Calculated properties

formula	symmetry	case	functional	remark	result
monoclinic ZrSn4S10	No. 12	two-dimensional structure, 1 monolayer	EV93	-	calculated band gap 1.3 eV
hexagonal Mg3Pt2Sn2	No. 194	-	r2SCAN	-	density of electronic states g(E) within roughly 0.4 eV on either side of the Fermi level 0.295 states/eV per atom
orthorhombic MgCd2S3(001) surface	No. 71	11.3 Å slab	r2SCAN+rVV10	doubtful: it includes the strain energy of another functional's geometry	specific surface energy 0.9 J/m²
trigonal Hf4CN3	No. 164	-	r2SCAN	-	density of electronic states g(E) within roughly 0.2 eV on either side of the Fermi level 0.227 states/eV per atom
monoclinic ordered Sb2Se2Te0.5S0.5	No. 12	-	BEEF-vdW	-	electron effective mass 0.17 m0
Ta2WSe2Te4	P3m1	neutral Ta vacancy (site 1 of 2), 36-atom cell, from the pure elements	rVV10	-	ΔEf 1.2 eV
tetragonal La4AgZn3	No. 123	zirconium dopant on a lanthanum site (next to 4 Ag, 6 La and 4 Zn), 1 in every 16 substituted	r2SCAN	-	cell length a 3.688 Å; lattice parameter c 15.21 Å; average bond length at the dopant site (14 nearest neighbors) 3.300 Å; lattice volume change on a per-atom basis -3.492 %
Pd4Cu3Ga2	-	(10-10)-cut slab, film thickness ~7 Å, plane indexed on the ordered lattice, Ag replacing the outermost Cu atoms	HSE06	-	calculated band gap 0.0 eV
rhombohedral Sb2Se2Te	No. 160	arsenic dopant on a selenium site (6-fold site), 1 in every 14 substituted	GAM	-	calculated largest energy gap near the Fermi level 0.444 eV; calculated occupied-unoccupied gap 0.000 eV
tetragonal SnTe3(101) surface	No. 129	8.3 Å slab	LDA	doubtful: it includes the strain energy of another functional's geometry	specific surface energy 0.4 J/m²
orthorhombic HfWSi(100) surface	No. 62	13.8 Å slab	r2SCAN	-	mean distance to the closest neighbouring atom 2.562 Å; height difference between the highest and lowest nuclei in the film 12.78 Å; min. internuclear distance 2.400 Å
orthorhombic Ba3Cu2O5	No. 71	-	MACE-MPA-0 (machine-learned potential)	-	enthalpy of formation -1.9 eV/atom
monoclinic La3Ag4Sn2Ge2(110) surface	No. 12	19.4 Å slab	PBEsol	-	workfunction 3.5 eV
trigonal VNiSi	No. 156	-	N12	-	density of electronic states g(E) within roughly 0.4 eV on either side of the Fermi level 0.802 states/eV per atom; spin polarization ratio near the Fermi energy -1.00 %; maximum site-projected spin moment 0.205 Bohr magnetons
LaYAu4	-	(101)-cut slab, thickness t ≈ 10 Å	HSEsol+SOC	-	workfunction 4.4 eV
orthorhombic Ti3Nb3Ir2	No. 25	-	r2SCAN+D3(BJ)	-	density of electronic states g(E) within roughly 0.4 eV on either side of the Fermi level 0.821 states/eV per atom
tetragonal ordered SnAs0.8P0.2(001) surface	No. 139	14.2 Å slab	r2SCAN	doubtful	density of electronic states g(E) within roughly 0.2 eV on either side of the Fermi level 0.361 states/eV per atom
triclinic Ga6Al2N5As3	No. 1	neutral vacant aluminum site (next to 2 N), 32-atom host supercell, chemical potentials taken from the elemental phases	LDA	doubtful: it includes the strain energy of another functional's geometry	ΔEf 2.5 eV
monoclinic SrV2O6	No. 12	-	r2SCAN	doubtful: two programs disagree under PBEsol	Poisson's ratio (Hill) 0.249; longitudinal sound velocity vl (polycrystalline) 5.933 km/s
orthorhombic ordered Ta0.5Nb0.5W0.5Mo0.5	No. 35	-	r2SCAN+SOC	-	density of electronic states g(E) within roughly 0.4 eV on either side of the Fermi level 0.676 states/eV per atom
tetragonal MgMnAu14	No. 123	neutral vacant gold site (site 2 of 5), 32-atom host supercell, chemical potentials taken from the elemental phases	r2SCAN	-	ΔEf 0.4 eV
monoclinic ordered Mg0.25Cd0.75S0.25Se0.75	No. 8	-	r2SCAN	-	calculated band gap 1.6 eV
rhombohedral La2BiS	No. 166	strontium dopant on a lanthanum site, 1 in every 14 substituted	PBEsol	-	density of electronic states g(E) within roughly 0.4 eV on either side of the Fermi level 0.450 states/eV per atom
rhombohedral NiF3	No. 148	-	PBEsol	-	enthalpy of formation -1.6 eV/atom